First-principles data

Calculations on CaGaSn [P63/mmc] with DFT-r2SCAN yield a width of the energy window where the principal components of Re ε differ in sign of 0.00 eV, a CIELAB chroma of 1, a L* of 81, a CIELAB a* of 1, a yellowness (b*) of 0.00 and a plasma energy (minimum over polarisation directions) of 1.60 eV. Calculations on Y2MgAl3 [R-3m] with DFT-r2SCAN yield a width of the energy window where the principal components of Re ε differ in sign of 0.00 eV, a CIELAB chroma of 5, a L* of 81, a CIELAB a* of -1, a yellowness (b*) of 5 and a plasma energy (minimum over polarisation directions) of 3.48 eV. With r2SCAN+rVV10, we obtain for Zr$_3$C$_2$Bi$_2$ [R$\bar{3}$m] a width of the energy window where the principal components of Re ε differ in sign of 0.29 eV, a CIELAB chroma of 4, a L* of 78, a CIELAB a* of 0.00, a yellowness (b*) of 4 and a plasma energy (minimum over polarisation directions) of 0.91 eV. Calculations on Ti$_2$AlN [P6$_3$/mmc] with DFT-r2SCAN yield a width of the energy window where the principal components of Re ε differ in sign of 0.00 eV, a CIELAB chroma of 6, a L* of 74, a CIELAB a* of -3, a yellowness (b*) of -5 and a plasma energy (minimum over polarisation directions) of 3.43 eV. Calculations on Mg$_3$Cd [I4/mmm] with DFT-r2SCAN yield a width of the energy window where the principal components of Re ε differ in sign of 0.00 eV, a CIELAB chroma of 0.00, a L* of 95, a CIELAB a* of 0.00, a yellowness (b*) of 0.00 and a plasma energy (minimum over polarisation directions) of 8.00 eV. With DFT-r2SCAN, we obtain for SrAu [Pm$\bar{3}$m] a width of the energy window where the principal components of Re ε differ in sign of 0.00 eV, a CIELAB chroma of 34, a L* of 72, a CIELAB a* of 6, a yellowness (b*) of 34 and a plasma energy (minimum over polarisation directions) of 6.18 eV. Calculations on PaRu$_3$C [Pm$\bar{3}$m] with DFT-r2SCAN yield a width of the energy window where the principal components of Re ε differ in sign of 0.00 eV, a CIELAB chroma of 2, a L* of 76, a CIELAB a* of 0.00, a yellowness (b*) of -2 and a plasma energy (minimum over polarisation directions) of 3.92 eV. Calculations on Mg$_3$In [I4/mmm] with DFT-r2SCAN yield a width of the energy window where the principal components of Re ε differ in sign of 0.00 eV, a CIELAB chroma of 1, a L* of 94, a CIELAB a* of 1, a yellowness (b*) of 0.00 and a plasma energy (minimum over polarisation directions) of 7.95 eV. With DFT-r2SCAN, we obtain for YCo$_4$B$_4$ [P4$_2$/nmc] a width of the energy window where the principal components of Re ε differ in sign of 0.00 eV, a CIELAB chroma of 7, a L* of 81, a CIELAB a* of -2, a yellowness (b*) of 6 and a plasma energy (minimum over polarisation directions) of 1.42 eV. With DFT-r2SCAN, we obtain for PdPtZn6 [P4/mmm] a width of the energy window where the principal components of Re ε differ in sign of 0.00 eV, a CIELAB chroma of 2, a L* of 81, a CIELAB a* of 1, a yellowness (b*) of 2 and a plasma energy (minimum over polarisation directions) of 4.86 eV. Calculations on YSc$_2$Te$_3$ [P6$_3$/mmc] with DFT-r2SCAN yield a width of the energy window where the principal components of Re ε differ in sign of 0.00 eV, a CIELAB chroma of 29, a L* of 51, a CIELAB a* of 29, a yellowness (b*) of 1 and a plasma energy (minimum over polarisation directions) of 2.83 eV. With DFT-r2SCAN, we obtain for Y2Pt2In [P4/mbm] a width of the energy window where the principal components of Re ε differ in sign of 0.00 eV, a CIELAB chroma of 4, a L* of 77, a CIELAB a* of 0.00, a yellowness (b*) of 4 and a plasma energy (minimum over polarisation directions) of 4.25 eV. With DFT-r2SCAN, we obtain for Ba$_3$Ge$_5$ [Cmcm] a width of the energy window where the principal components of Re ε differ in sign of 0.00 eV, a CIELAB chroma of 4, a L* of 69, a CIELAB a* of -4, a yellowness (b*) of -1 and a plasma energy (minimum over polarisation directions) of 2.10 eV. With DFT-r2SCAN, we obtain for BaPtP [P$\bar{6}$m2] a width of the energy window where the principal components of Re ε differ in sign of 0.76 eV, a CIELAB chroma of 21, a L* of 80, a CIELAB a* of -7, a yellowness (b*) of 20 and a plasma energy (minimum over polarisation directions) of 1.11 eV. Calculations on Au$_2$Tl$_2$Br [I4/mmm] with r2SCAN+rVV10 yield a width of the energy window where the principal components of Re ε differ in sign of 1.05 eV, a CIELAB chroma of 7, a L* of 66, a CIELAB a* of -6, a yellowness (b*) of -2 and a plasma energy (minimum over polarisation directions) of 0.83 eV. With DFT-r2SCAN, we obtain for Zr7ZnP8 [Fm-3m] a width of the energy window where the principal components of Re ε differ in sign of 0.00 eV, a CIELAB chroma of 8, a L* of 73, a CIELAB a* of 3, a yellowness (b*) of 7 and a plasma energy (minimum over polarisation directions) of 4.66 eV.